{"formula": "(101)-oriented tetragonal CsRu2As2 surface", "sg": "I4/mmm, No. 139", "case": "d_slab = 15.5 Å", "xc": "hybrid DFT (HSE06)", "electronic DOS in a window of about ±0.2 eV centered on the Fermi energy [states/eV per atom]": 0.425}
{"formula": "MgRuCoSi", "sg": "F-43m", "case": "(110) surface, 8.2 Å film", "xc": "HISS", "electronic DOS in a window of about ±0.2 eV centered on the Fermi energy [states/eV per atom]": 0.371}
{"formula": "(010)-oriented monoclinic Hf2S3 surface", "sg": "C2/m, No. 12", "case": "d_slab = 15.9 Å", "xc": "WC", "electronic DOS in a window of about ±0.2 eV centered on the Fermi energy [states/eV per atom]": 0.384}
{"formula": "(010)-oriented monoclinic Mn2Al3Si2 surface", "sg": "Cm, No. 8", "case": "d_slab = 6.0 Å", "xc": "DFT (PBEsol)", "electronic DOS in a window of about ±0.2 eV centered on the Fermi energy [states/eV per atom]": 0.425, "near-EF spin polarization [%]": -63.25, "maximum local spin moment [Bohr magnetons]": 2.346}
{"formula": "Ni4ZnAl3", "sg": "P4/mmm", "case": "(110) surface, 8.1 Å film", "xc": "DFT (r2SCAN)", "electronic DOS in a window of about ±0.2 eV centered on the Fermi energy [states/eV per atom]": 0.523}
{"formula": "(001)-oriented monoclinic Mg3ZnIn surface", "sg": "C2/m, No. 12", "case": "d_slab = 9.3 Å", "xc": "DFT (PBEsol)", "electronic DOS in a window of about ±0.2 eV centered on the Fermi energy [states/eV per atom]": 0.400}
{"formula": "(11-20)-oriented rhombohedral YScPd4Sn2 surface", "sg": "R-3m, No. 166", "case": "d_slab = 4.6 Å", "xc": "DFT (LDA)", "remark": "doubtful", "electronic DOS in a window of about ±0.2 eV centered on the Fermi energy [states/eV per atom]": 0.421}
{"formula": "HfNbTi3C5", "sg": "I4mm", "case": "(110) surface, 6.6 Å film", "xc": "r²SCAN+D3(BJ)-ATM+SOC", "electronic DOS in a window of about ±0.2 eV centered on the Fermi energy [states/eV per atom]": 0.170}
{"formula": "trigonal Ga3AlPSb3", "sg": "P3m1, No. 156", "xc": "DFT (LDA)", "electronic DOS in a window of about ±0.2 eV centered on the Fermi energy [states/eV per atom]": 0.027}
{"formula": "(100)-oriented orthorhombic Mo6Ag surface", "sg": "Fmmm, No. 69", "case": "d_slab = 7.8 Å", "xc": "DFT (PBEsol)", "electronic DOS in a window of about ±0.2 eV centered on the Fermi energy [states/eV per atom]": 0.909}
{"formula": "(100)-oriented tetragonal Nb2VSi2 surface", "sg": "P4/mbm, No. 127", "case": "d_slab = 13.0 Å", "xc": "DFT (PBEsol)", "electronic DOS in a window of about ±0.2 eV centered on the Fermi energy [states/eV per atom]": 0.733}
{"formula": "MgCu3Ga2", "sg": "P63/mmc", "case": "(10-10) surface, 7.2 Å film", "xc": "HISS", "remark": "doubtful", "electronic DOS in a window of about ±0.2 eV centered on the Fermi energy [states/eV per atom]": 0.328}
{"formula": "AgSn5", "sg": "Cmmm", "case": "(010) surface, 22.0 Å film", "xc": "MS-B86bl", "remark": "doubtful", "electronic DOS in a window of about ±0.2 eV centered on the Fermi energy [states/eV per atom]": 0.443}
{"formula": "(110)-oriented tetragonal Ru2AuAl3 surface", "sg": "P4/mmm, No. 123", "case": "d_slab = 6.5 Å", "xc": "DFT (r2SCAN)", "remark": "doubtful", "electronic DOS in a window of about ±0.2 eV centered on the Fermi energy [states/eV per atom]": 0.473}
{"formula": "(11-20)-oriented hexagonal Hf2CSe surface", "sg": "P63/mmc, No. 194", "case": "d_slab = 8.5 Å", "xc": "rev-vdW-DF2", "electronic DOS in a window of about ±0.2 eV centered on the Fermi energy [states/eV per atom]": 0.565}
{"formula": "trigonal AgAuPdSn", "sg": "P3m1, No. 156", "xc": "HSE03", "electronic DOS in a window of about ±0.2 eV centered on the Fermi energy [states/eV per atom]": 0.304, "average band velocity magnitude at EF [10⁵ m/s]": 7.746}
{"formula": "(100)-oriented tetragonal Mg4AgCu surface", "sg": "I422, No. 97", "case": "d_slab = 16.2 Å", "xc": "HISS", "electronic DOS in a window of about ±0.2 eV centered on the Fermi energy [states/eV per atom]": 0.339}
{"formula": "(10-10)-oriented hexagonal Ni3Sn surface", "sg": "P63/mmc, No. 194", "case": "d_slab = 9.1 Å", "xc": "DFT (PBEsol)", "electronic DOS in a window of about ±0.2 eV centered on the Fermi energy [states/eV per atom]": 1.055}
{"formula": "(100)-oriented tetragonal Pt5Cu4 surface", "sg": "I4/mmm, No. 139", "case": "d_slab = 16.1 Å", "xc": "DFT (LDA)", "electronic DOS in a window of about ±0.2 eV centered on the Fermi energy [states/eV per atom]": 0.952}
{"formula": "(110)-oriented tetragonal Y5InAl4 surface", "sg": "P4/mmm, No. 123", "case": "d_slab = 10.1 Å", "xc": "DFT (PBEsol)", "electronic DOS in a window of about ±0.2 eV centered on the Fermi energy [states/eV per atom]": 0.573}
{"formula": "(110)-oriented tetragonal WMoAl2 surface", "sg": "P4mm, No. 99", "case": "d_slab = 11.4 Å", "xc": "DFT (r2SCAN)", "electronic DOS in a window of about ±0.2 eV centered on the Fermi energy [states/eV per atom]": 0.422}
{"formula": "(010)-oriented orthorhombic Rh6NiAl5 surface", "sg": "Cmmm, No. 65", "case": "d_slab = 18.8 Å", "xc": "DFT (r2SCAN)", "electronic DOS in a window of about ±0.2 eV centered on the Fermi energy [states/eV per atom]": 0.361, "near-EF spin polarization [%]": -30.93, "maximum local spin moment [Bohr magnetons]": 1.060}
{"formula": "(11-20)-oriented rhombohedral BaPtAl2 surface", "sg": "R3m, No. 160", "case": "d_slab = 10.9 Å", "xc": "r²SCAN+rVV10", "remark": "doubtful", "electronic DOS in a window of about ±0.2 eV centered on the Fermi energy [states/eV per atom]": 0.524}
{"formula": "SrPd2Si2", "case": "(100) slab, about 8 Å thick, with copper in place of the outermost palladium", "xc": "DFT (PBEsol)", "electronic DOS in a window of about ±0.2 eV centered on the Fermi energy [states/eV per atom]": 0.607}